Computed values

Q: What does DFT-LDA give for a (110) surface slab of MnBiO₄ (about 8 Å thick (on the ordered crystal's own axes), with S for the outermost O)?
A: The density of states within about 0.2 eV of the Fermi energy is 0.259 states/eV per atom, the degree of spin polarisation around EF is 94.10 % and the largest local magnetic moment (spin contribution) is 2.465 Bohr magnetons.

Task: estimate the SevenNet-l3i5 (machine-learned potential) result for a neutral N interstitial in Y4PdGa12 (Im-3m) (34-atom cell, from the pure elements).
Answer: defect formation energy -0.2 eV

Task: estimate the HSE06 hybrid DFT result for neutral O in an interstitial position (Oᵢ) in Y₇Rh₃ (P6₃mc, No. 186) (40-atom cell).
Answer: density of states within about 0.4 eV of the Fermi energy 0.804 states/eV per atom

Q: What does LAK give for CsKPdH₆ (F-43m, No. 216)?
A: The cell volume per atom is 18 Å3/atom.

Task: estimate the BEEF-vdW result for the (110) surface of Ta₅Pt (C2/m, No. 12) (12.7 Å film) (remark: doubtful: it includes the strain energy of another functional's geometry).
Answer: surface energy γ 2.8 J/m2

Q: What does BEEF-vdW give for a Sn-for-Ga substitution (Sn_Ga) (9-fold site) in Gd₄PdGa₁₂ (Im-3m, No. 229) (1 in 24) (remark: doubtful: it includes the strain energy of another functional's geometry)?
A: The energy of substitution is 0.3 eV.

Task: estimate the r2SCAN meta-GGA result for a Re-for-vanadium substitution (Re_V) in Cr3Si-type V₃Ge (1 in 24).
Answer: a 4.738 Å, doped-site bond distance d_avg, averaged over the 14 nearest neighbours 2.757 Å and volume change per atom 0.150 %

Task: estimate the DFT-LDA result for a N-for-S substitution (N_S) (8-fold site) in Rb₆HgS₄ (P6₃mc, No. 186) (1 in 16).
Answer: cell spin magnetic moment 1 Bohr magnetons and largest local magnetic moment (spin contribution) 0.911 Bohr magnetons

Q: What does DFT (PBEsol) give for a neutral Ta vacancy (site 2 of 3) in Ta3Mo (Pmma) (32-atom cell)?
A: The density of states within about 0.4 eV of the Fermi energy is 0.949 states/eV per atom.

Q: What does BEEF-vdW give for the (001) surface of Ir2In5 (C2/c) (3.8 Å film)?
A: The density of states within about 0.2 eV of the Fermi energy is 0.633 states/eV per atom.

Task: estimate the HSE06 hybrid DFT result for Pb₄SSe₂Te (R3m, No. 160).
Answer: calculated widest gap in the density of states around EF 0.900 eV and calculated energy gap between occupied and unoccupied states 0.900 eV

Task: estimate the WC result for Hf2Zr2Ni3As8 (P-4m2).
Answer: density of states within about 0.4 eV of the Fermi energy 0.430 states/eV per atom

As measured, SrHfO3 (cubic perovskite, Pm-3m) has a band gap of 6.1 eV.
Task: estimate the HSE06 hybrid DFT result for tetragonal perovskite SrHfO₃.
Answer: calculated widest gap in the density of states around EF 5.635 eV and calculated energy gap between occupied and unoccupied states 5.635 eV

Task: estimate the r2SCAN meta-GGA result for the (11-20) surface of RbZnP (P-6m2, No. 187) (12.2 Å film).
Answer: conduction band minimum below the vacuum level 1.9 eV

Q: What does r2SCAN meta-GGA give for the (101) surface of BiTeS₂O (P4/nmm, No. 129) (11.3 Å film)?
A: The workfunction is 4.8 eV.

Q: What does r²SCAN+D3(BJ) give for a neutral Fr vacancy (V_Fr) in Fr₂MoCl₆ (Fm-3m, No. 225) (36-atom cell)?
A: The degree of spin polarisation around EF is 99.98 %, the cell spin magnetic moment is 7 Bohr magnetons and the largest local magnetic moment (spin contribution) is 1.325 Bohr magnetons.

Task: estimate the PET-OMAD-S (machine-learned potential) result for a neutral Ti vacancy (V_Ti) in TiTa₃ (P4/mmm, No. 123) (32-atom cell, Ti-rich).
Answer: defect formation energy 2.7 eV

Q: What does HSE06 hybrid DFT give for the (010) surface of KTlO (C2/m, No. 12) (5.4 Å film)?
A: The mean nearest-neighbour (NN) spacing is 2.331 Å, the z_max − z_min of the slab's atomic positions is 3.809 Å and the smallest interatomic separation is 2.169 Å.

Task: estimate the HSE03 result for a neutral Ca-on-Si antisite (Ca_Si) in CaCu₆Si₂ (P4/mmm, No. 123) (36-atom cell).
Answer: density of states within about 0.4 eV of the Fermi energy 0.279 states/eV per atom

Q: What does DFT (PBEsol) give for NiPtCu₆ (P4/mmm, No. 123)?
A: The cell volume per atom is 12 Å3/atom.

Q: What does r2SCAN meta-GGA give for a Sc-for-Al substitution (Sc_Al) in PdAl₂ (Fm-3m, No. 225) (1 in 16)?
A: The a is 5.940 Å, the doped-site bond distance d_avg, averaged over the 4 nearest neighbours is 2.631 Å and the volume change per atom is 1.926 %.

Task: estimate the r2SCAN meta-GGA result for Si₄C₃Ge (Pmm2, No. 25).
Answer: density of states within about 0.4 eV of the Fermi energy 0.094 states/eV per atom

Q: What does r2SCAN meta-GGA give for RhPdAs (P-62m)?
A: The calculated bandgap is 0.0 eV.

Task: estimate the DFT (PBEsol) result for a neutral In vacancy (next to 3 N) in In3Ga3N4As2 (Cm) (36-atom cell, from the pure elements).
Answer: defect formation energy 2.8 eV

Q: What does SevenNet-l3i5 (machine-learned potential) give for the (110) surface of CaBiO2I (Cmcm) (5.2 Å film)?
A: The surface energy γ is 0.5 J/m2.

Q: What does HSE06 hybrid DFT give for the (10-10) surface of La₃Bi₂Se (P-3m1, No. 164) (11.7 Å film)?
A: The density of states within about 0.2 eV of the Fermi energy is 0.498 states/eV per atom.

Task: estimate the r2SCAN meta-GGA result for Sc₆FeRu₈Sn₃ (Cm, No. 8) (middle pair) (remark: doubtful: the reference from which the result counts may be unsound).
Answer: binding energy Eb of the defect pair (negative for attraction) 0.026 eV

Task: estimate the optPBE-vdW result for a neutral Mg-on-Ag antisite (Mg_Ag) in Mg₃Y₃Ag₂Zn (P31m, No. 157) (27-atom cell, from the pure elements) (remark: doubtful: it includes the strain energy of another functional's geometry).
Answer: defect formation energy 1.0 eV

Task: estimate the HSE06 hybrid DFT result for a Sb-for-Si substitution (Sb_Si) in CdSiP₂ (I-42d, No. 122) (1 in 8) (remark: doubtful: it includes the strain energy of another functional's geometry).
Answer: energy of substitution 2.4 eV

Q: What does DFT (PBEsol) give for Pb substituting for Sc in a sheet of Sc2Se3 (1 in 14) (remark: doubtful)?
A: The conduction band minimum below the vacuum level is 6.0 eV.

Task: estimate the EAM (force field) result for the (10-10) surface of FeCo4 (P-3m1) (8.5 Å film).
Answer: surface energy γ 2.0 J/m2

Q: What does r²SCAN+rVV10 give for a neutral Zn vacancy (V_Zn) in BaCaZnTe₃ (Cmcm, No. 63) (36-atom cell) (remark: doubtful: the moment doesn't fit the electron count, so bands are partly filled on this k-mesh)?
A: The cell spin magnetic moment is 1.316 Bohr magnetons and the largest local magnetic moment (spin contribution) is 0.372 Bohr magnetons.